First-principles data

Calculations on the reaction O-H* + Ru(EtCp)2 → O-Ru(EtCp)* + EtCpH (Ru(EtCp)2 = bis(ethylcyclopentadienyl)ruthenium) at a full inhibitor layer of ethanol (bound by EtOH + OH* → C2H5O* + H2O; 5.4 per nm²), less one molecule per cell, on amorphous Al2O3 surface bearing 7.2 OH groups per nm² (1.11 nm² supercell, gas pressure 10 Pa) with transition-state theory on HSE06-D3(BJ)//r2SCAN+rVV10 (remark: not checked against measurements; no saddle was found; one patch of a glass that a learned potential made; the products lie above the transition state; the slab has a lower form; with estimated vibrations) yield a log10 γ (γ = reaction probability per collision) at 250 °C of -24.2.
Calculations on N_O in ferroelectric orthorhombic hafnium oxide (charge 0, spin 1/2, on the O site with 3 Hf at a mean 2.10 Å, about C1 symmetry, nucleus: O with 3 Hf at 2.04 to 2.16 Å, 2.67 Å from the atom with the most spin) with DD-PBE0 on HSE06 geometries (remark: the electron may be partly the host's own) yield a ¹⁷O A_iso of -14.3 MHz, a uniaxial hyperfine constant b of the oxygen-17 nucleus (A∥ = a + 2b) of -7.51 MHz, a ¹⁷O NQCC of 1.82 MHz and a N↑ − N↓ in the atom's Voronoi cell of 0.044 electrons.
Calculations on O-vacancy defect in a-In-Ga-Zn-O of metal composition In:Ga:Zn = 1:3:2 (atomic) (168-atom model no. 7) with r2SCAN + transition-state theory (remark: a learned potential made the glass; not checked against measurements) yield a common logarithm of the defect's effective diffusion coefficient in cm² s⁻¹, 100 °C, E_F = E_C, trapping at charge 0 included of -24.5, a common logarithm of the defect's effective diffusion coefficient in cm² s⁻¹, 200 °C, E_F = E_C, trapping at charge 0 included of -19.5, a common logarithm of the defect's effective diffusion coefficient in cm² s⁻¹, 300 °C, E_F = E_C, trapping at charge 0 included of -16.2 and a common logarithm of the defect's effective diffusion coefficient in cm² s⁻¹, 400 °C, E_F = E_C, trapping at charge 0 included of -13.9.
With r2SCAN with HSE06 band edges + a polaron self-interaction correction, we obtain for C_Si in alpha-quartz silica in P3221, no. 154 (remark: such peaks were too low in GaN) a PL peak position for radiative electron capture by the +1 charge state of 3.02 eV.
Calculations on F_i in trinickel silicide in Pm-3m, no. 221 (F2 partial pressure of 1 bar, provided no compound precipitates) with PBEsol on rescaled r2SCAN geometries (remark: not checked against measurements) yield a common logarithm of the equilibrium F-to-host atom ratio in solid solution at 100 °C of -31.3, a common logarithm of the equilibrium F-to-host atom ratio in solid solution at 400 °C of -19.3 and a common logarithm of the equilibrium F-to-host atom ratio in solid solution at 800 °C of -13.6.
With DFT-HSE06, we obtain for Ge_db + F (site back-bonded to three Ge) near the interface of an Al2O3 film on a Ge(001) substrate (0.5 Å into the germanium from its lower (001) interface with Al2O3 (interface 2)) (remark: one site in one model; the site was built around H, so may be tight; a lower structure may be missing; the defect moves or rebonds away from this site; not checked against measurements) a binding energy ΔE_b at E_F − E_V(Ge) = 0 (reference: F interstitial 7.1 Å into the Ge, positive for a bound state) of 1.96 eV, an energy released on capture of an interstitial F atom from 7.1 Å inside the Ge with the Fermi level midway between the VBM and CBM of Ge of 1.48 eV and a fluorine binding energy relative to its interstitial position 7.1 Å into the germanium (Fermi energy at the conduction-band minimum of Ge, positive if favourable) of 0.81 eV.
With HSE06 on r2SCAN+rVV10 geometries, we obtain for antipolar orthorhombic (Pbca) Hf0.5Zr0.5O2 with La on 6.25% of the cation sites and F on 3.12% of the anion sites (stress-free, one quasi-random Hf15Zr15La2O62F2 cell) (remark: not checked against measurements) a ΔE_HOMO relative to the polar Pca2_1 phase, aligned at the anions of 0.00 eV and a CBM relative to the polar Pca21 phase's CBM, anion-aligned of -0.17 eV.
With r2SCAN+rVV10//rev-vdW-DF2, we obtain for the Mo3Al (1 1 1) surface in Pm-3n, no. 223 (outer planes as cut: Mo3/Al/Mo3/Al at depths of 0.0/0.7/1.4/2.1 Å) (remark: not checked against measurements) a vacuum work function of 4.10 eV.
Calculations on the gas-phase dissociative ionization e⁻ + Hf(CH2tBu)Cl3 → Hf(CH2tBu)Cl2 + Cl⁺ + 2 e⁻ with ωB97M-V//ωB97X-D3(BJ) (remark: not checked against measurements) yield a thermodynamic energy threshold E_thr at 0 K of 18.39 eV.
Calculations on CHCHO* + O* → CHCO* + OH* on W(110) with rev-vdW-DF2 (remark: this method missed its lab check) yield an activation energy relative to the separately adsorbed reactants of 2.08 eV.
Calculations on an O atom (bonded to 4 In; to 3 In without the defect; 2.58 Å from the defect) at interstitial H (charge -1; as a hydroxyl; nearest metals In at 2.5 Å, In at 2.5 Å, In at 2.8 Å, In at 3.0 Å and In at 3.1 Å) in amorphous In-Ga oxide (In:Ga = 3:1) with HSE06 on r2SCAN geometries (remark: such values missed their lab check; a learned potential made the glass; it may ionize in a larger cell; metals trap two of the electrons, and in HSE06 such forms are almost never as stable as charge +1; includes a lasting rearrangement of the glass) yield a nuclear quadrupole coupling constant C_Q of ¹⁷O of -2.63 MHz.
Calculations on a parallel vdW bilayer with the lower MoS2 layer on AbA sites and the upper WS2 layer on BcB sites (atomic planes lettered upward, capitals mark anions, mismatch taken up by strain, field D/ε0 applied normal to the layers, positive when directed upward, atomic coordinates frozen) with DFT (LDA) (remark: not checked against measurements) yield a calculated energy gap in an applied field of 2 V/nm of 1.095 eV.